Calculated properties

CaRhSn [P4/nmm, no. 129] / DFT (r2SCAN) / absorption of a small sphere in water (400 to 700 nm): 19 μm²/μm³ / absorption of a small sphere in water (700 to 1350 nm): 6.9 μm²/μm³
Ag$_3$CaIn$_3$ [Pmmn, no. 59] / DFT (r2SCAN) / mean Bader charge (Ca): 1.45 e / mean Bader charge (Ag): -0.58 e / mean Bader charge (In): 0.10 e
defect chalcopyrite cadmium indium selenide [I$\bar{4}$, no. 82] / r2SCAN+rVV10 / nearest neighbours (In–Se): 2.60 Å / nearest neighbours (Cd–Se): 2.65 Å
La2Pd3CuGa4 [P-4m2] / DFT (r2SCAN) / field gradient Vzz (La): 4.45 ×10²¹ V/m² / field gradient's asymmetry (La): 0.42 / quadrupole coupling size (La): 22.2 MHz / highest NQR line (La): 4.67 MHz / field gradient Vzz (Cu): 1.42 ×10²¹ V/m² / field gradient's asymmetry (Cu): 0.00
Ag$_5$AuSe$_4$ [C2/m, no. 12] / DFT (r2SCAN) / electrons per atom (filled shells, Ag 4d): 9.8 / band centre from the Fermi level (filled shells, Ag 4d): -4.27 eV / electrons per atom (filled shells, Au 5d): 9.4 / band centre from the Fermi level (filled shells, Au 5d): -4.90 eV / electrons per atom (filled shells, Se 4p): 4.7 / band centre from the Fermi level (filled shells, Se 4p): -3.37 eV
Bi$_2$CaO$_5$ [C2/c, no. 15] / r2SCAN shifted to the HSE06 gap / calculated onset above band gap: 0.20 eV / onset of direct absorption at 10 per μm: 0.69 eV / direct absorption at 589 nm: 15 per μm / efficiency of an ideal solar cell 0.5 μm thick by direct absorption: 12.3 %
CoNbTi$_2$ [P4/mmm, no. 123] / DFT (r2SCAN) / formation energy: -0.16 eV per atom
CaMnO2Cl [C2/m] / DFT (r2SCAN) / mean spins with what they induce (Mn): 3.93 μB
Co$_3$NiY$_3$ [Cmcm, no. 63] / DFT (r2SCAN) / largest spin moment within a sphere: 1.57 μB / best other order less best altermagnet: -66 meV per magnetic atom
PtRuO4 [Cmmm] / DFT (r2SCAN) / colour CIELAB (L*): 65 / colour CIELAB (a*): -1 / colour CIELAB (b*): 0.00 / colour CIELAB (C*): 1
Rb3Tl3HgCl8 [R-3m] / r2SCAN+rVV10 / field gradient Vzz (Rb): 3.23 ×10²¹ V/m² / field gradient's asymmetry (Rb): 0.60 / quadrupole coupling size (Rb): 10.4 MHz / highest NQR line (Rb): 5.52 MHz / field gradient Vzz (Tl): 5.93 ×10²¹ V/m² / field gradient's asymmetry (Tl): 0.60
Cu$_2$NbSn$_4$Zr [P4mm, no. 99] / DFT (r2SCAN) / states at the Fermi level per eV per atom of its element (Zr 4d): 0.55 / states at the Fermi level per eV per atom of its element (Nb 4d): 0.69 / states at the Fermi level per eV per atom of its element (Cu 3d): 0.049 / states at the Fermi level per eV per atom of its element (Sn 5s): 0.008 / states at the Fermi level per eV per atom of its element (Sn 5p): 0.11
AgIr$_2$Y$_5$ [I4/mcm, no. 140], 193Ir Mössbauer resonance / DFT (r2SCAN) / isomer shift against Ir metal (Ir): 2.57 mm/s
Fe$_2$Ti$_3$Zn [P4/mmm, no. 123] / DFT (r2SCAN) / elastic constant (C11): 205 GPa / elastic constant (C12): 66.3 GPa / elastic constant (C13): 81.1 GPa / elastic constant (C33): 204 GPa / elastic constant (C44): 68.3 GPa / elastic constant (C66): 75.1 GPa
As$_4$CaLaY$_2$ [P2/m, no. 10] / r2SCAN+rVV10 / mean interband ε2 from 800 to 2500 nm: 13
SiSr$_3$Zn$_3$ [C2/m, no. 12] / DFT (r2SCAN) / resistivity times mean free path along worst axis: 51.9 ×10⁻¹⁶ Ω m²
CoPd [Cmmm, no. 65] / DFT (r2SCAN) / density: 10.4 g/cm³
AsCs$_2$Li [Cmcm, no. 63] / r2SCAN+rVV10 / hole mass (along a): 2.1 m_e / hole mass (along c): 3.1 m_e / hole mass (along b): 5.6 m_e
Ba$_2$MgSi$_3$Zn$_4$ [P$\bar{4}$m2, no. 115] / DFT (r2SCAN) / field gradient Vzz (Ba): 6.05 ×10²¹ V/m² / field gradient's asymmetry (Ba): 0.90 / quadrupole coupling size (Ba): 34.5 MHz / highest NQR line (Ba): 19.5 MHz / field gradient Vzz (Mg): -1.63 ×10²¹ V/m² / field gradient's asymmetry (Mg): 0.00
Cu$_2$MgSi$_2$Sr [P$\bar{3}$m1, no. 164] / DFT (r2SCAN) / interband ε2 (0.5 eV): 39 / interband ε2 (0.75 eV): 15 / interband ε2 (1 eV): 11 / interband ε2 (1.25 eV): 14 / interband ε2 (1.5 eV): 11 / interband ε2 (2 eV): 7.7
C$_{12}$H$_{10}$N$_4$ [P2$_1$/c, no. 14] / r2SCAN+rVV10 / formation energy: 0.09 eV per atom
CaF$_6$Os [R$\bar{3}$, no. 148] / DFT (r2SCAN) / nearest neighbours (Os–F): 1.95 Å / nearest neighbours (Ca–F): 2.26 Å
As$_2$CaLaRh$_5$ [P4/mmm, no. 123] / DFT (r2SCAN) / states at the Fermi level per eV per atom of its element (Ca 3d): 0.077 / states at the Fermi level per eV per atom of its element (La 5d): 0.20 / states at the Fermi level per eV per atom of its element (La 4f): 0.023 / states at the Fermi level per eV per atom of its element (Rh 4d): 0.52 / states at the Fermi level per eV per atom of its element (As 4s): 0.030 / states at the Fermi level per eV per atom of its element (As 4p): 0.16
FrNa2TaSe4 [I-42m] / r2SCAN+rVV10 / volume: 33.1 Å³ per atom
AgCuI2 [Pmn21] / r2SCAN+rVV10 / mean Bader charge (Ag): 0.32 e / mean Bader charge (Cu): 0.38 e / mean Bader charge (I): -0.35 e
C$_6$Cs$_2$MnN$_6$Na [P2$_1$/c, no. 14] / DFT (r2SCAN) / site moments (Mn): 1.64 μB
Al$_7$La$_2$Zn [P4mm, no. 99] / DFT (r2SCAN) / permittivity at 633 nm (ε1): -0.93 / permittivity at 633 nm (ε2): 29
Li4TiTe3O12 [P2] / r2SCAN shifted to the HSE06 gap / onset of direct absorption at 1 per μm: 3.40 eV / calculated onset above band gap: 0.20 eV / onset of direct absorption at 10 per μm: 3.79 eV / direct absorption at 589 nm: 0.00 per μm / efficiency of an ideal solar cell 0.5 μm thick by direct absorption: 1.6 %
FeNa$_3$O$_3$ [Cc, no. 9] / r2SCAN+U / hole mass (along b): 26 m_e / hole mass (at 7° from c): 32 m_e
AgCd2GaSe4 [Pm] / r2SCAN+rVV10 / nearest neighbours (Ga–Se): 2.38 Å / nearest neighbours (Cd–Se): 2.53 Å / nearest neighbours (Ag–Se): 2.56 Å
CuMgPtZn [I$\bar{4}$m2, no. 119] / DFT (r2SCAN) / colour CIELAB (L*): 85 / colour CIELAB (a*): 1 / colour CIELAB (b*): 23 / colour CIELAB (C*): 23
AuCaNSr$_2$ [P4/mmm, no. 123] / r2SCAN+rVV10 / nearest neighbours (Ca–N): 2.38 Å / nearest neighbours (Sr–N): 2.58 Å / nearest neighbours (Sr–Au): 3.51 Å